First-principles data

GGA-PBEsol run on cubic copper in Fm-3m, atomic hydrogen adsorbed on the (100) surface, unreconstructed vicinal (9 -1 1) surface, steps along [011], terrace width 11.4 Å, one H per 7.6 Å of step length, H at a mid-terrace site coordinated to 2 terrace Cu (remark: not checked against measurements; on a coarse k-mesh; may be a saddle) finished: energy above its best site in the terrace's middle = 0.17 eV